{"compound": "HfH2P2O6", "space_group": "P-3m1", "method": "r2SCAN+rVV10", "cohesive energy including spin-orbit coupling [eV per atom]": 5.56}
{"compound": "HfNF", "space_group": "Pmmn", "method": "r2SCAN+rVV10", "cohesive energy including spin-orbit coupling [eV per atom]": 6.82}
{"compound": "C9H14N2O4Pt", "space_group": "P-1", "method": "r2SCAN+rVV10", "cohesive energy including spin-orbit coupling [eV per atom]": 4.66}
{"compound": "WKRb2O3F3", "space_group": "Fmm2", "method": "r2SCAN", "cohesive energy including spin-orbit coupling [eV per atom]": 4.78}
{"compound": "AlIrFeHf", "space_group": "F-43m", "method": "r2SCAN", "cohesive energy including spin-orbit coupling [eV per atom]": 5.87}
{"compound": "ZrRuIrAl", "space_group": "F-43m", "method": "r2SCAN", "cohesive energy including spin-orbit coupling [eV per atom]": 6.38}
{"compound": "PtNa2Cl6", "space_group": "P2_1/c", "method": "r2SCAN", "cohesive energy including spin-orbit coupling [eV per atom]": 2.99}
{"compound": "PtAlTaO6", "space_group": "P42nm", "method": "r2SCAN", "cohesive energy including spin-orbit coupling [eV per atom]": 6.03}
{"compound": "WNiRh6", "space_group": "C2/m", "method": "r2SCAN", "cohesive energy including spin-orbit coupling [eV per atom]": 5.55}
{"compound": "NaHfO(PO4)", "space_group": "C2/c", "method": "r2SCAN", "cohesive energy including spin-orbit coupling [eV per atom]": 6.05}
{"compound": "C28H38Cl2Cu2N2P2PtS2", "space_group": "P-1", "method": "r2SCAN+rVV10", "cohesive energy including spin-orbit coupling [eV per atom]": 4.54}
{"compound": "NbTaCu3O8", "space_group": "P1", "method": "r2SCAN", "cohesive energy including spin-orbit coupling [eV per atom]": 5.64}
{"compound": "K3Ca2OsO6", "space_group": "C2/m", "method": "r2SCAN", "cohesive energy including spin-orbit coupling [eV per atom]": 4.73}
{"compound": "PtY2CaO6", "space_group": "P2_1/c", "method": "r2SCAN", "cohesive energy including spin-orbit coupling [eV per atom]": 6.03}
{"compound": "Rb2TaOF5", "space_group": "I4mm", "method": "r2SCAN", "cohesive energy including spin-orbit coupling [eV per atom]": 5.10}
{"compound": "C28H22Cl4N2Pt", "space_group": "P-1", "method": "r2SCAN+rVV10", "cohesive energy including spin-orbit coupling [eV per atom]": 5.08}
{"compound": "TaAlS4", "space_group": "P2/m", "method": "r2SCAN+rVV10", "cohesive energy including spin-orbit coupling [eV per atom]": 5.08}
{"compound": "HfMgNa2O4", "space_group": "P2/m", "method": "r2SCAN", "cohesive energy including spin-orbit coupling [eV per atom]": 5.50}
{"compound": "Ir2FeAl", "space_group": "P4/mmm", "method": "r2SCAN", "cohesive energy including spin-orbit coupling [eV per atom]": 5.86}
{"compound": "tantalum(V) fluoride", "space_group": "P2_1/c", "method": "r2SCAN+rVV10", "cohesive energy including spin-orbit coupling [eV per atom]": 5.46}
{"compound": "OsK3N3", "space_group": "Cmcm", "method": "r2SCAN", "cohesive energy including spin-orbit coupling [eV per atom]": 3.82}
{"compound": "C30H18N10PtS6", "space_group": "P-1", "method": "r2SCAN+rVV10", "cohesive energy including spin-orbit coupling [eV per atom]": 5.23}
{"compound": "FeMnTaSi", "space_group": "F-43m", "method": "r2SCAN", "cohesive energy including spin-orbit coupling [eV per atom]": 5.31}
{"compound": "platinic sulfate", "space_group": "P2_1/c", "method": "r2SCAN+rVV10", "cohesive energy including spin-orbit coupling [eV per atom]": 4.15}
{"compound": "AlIrMnTi", "space_group": "I-4m2", "method": "r2SCAN", "cohesive energy including spin-orbit coupling [eV per atom]": 5.20}
{"compound": "Ta2O5", "space_group": "Cm", "method": "r2SCAN", "cohesive energy including spin-orbit coupling [eV per atom]": 7.21, "experiment": "Ta2O5 (rhombic): cohesive energy 7.1745 eV per atom (0 K)"}
{"compound": "rubidium chloroplatinate", "space_group": "Fm-3m", "method": "r2SCAN+rVV10", "cohesive energy including spin-orbit coupling [eV per atom]": 3.22}
{"compound": "FeHfH3", "space_group": "Cmcm", "method": "r2SCAN", "cohesive energy including spin-orbit coupling [eV per atom]": 3.85}
{"compound": "PtKH2Cl8", "space_group": "P-1", "method": "r2SCAN+rVV10", "cohesive energy including spin-orbit coupling [eV per atom]": 2.65}
{"compound": "hafnyl sulfate", "space_group": "C2/c", "method": "r2SCAN", "cohesive energy including spin-orbit coupling [eV per atom]": 5.72}
{"compound": "C8H18Cl2N6O4Pt", "space_group": "P-1", "method": "r2SCAN+rVV10", "cohesive energy including spin-orbit coupling [eV per atom]": 4.36}
{"compound": "IrScYO6", "space_group": "P-31c", "method": "r2SCAN", "cohesive energy including spin-orbit coupling [eV per atom]": 5.97}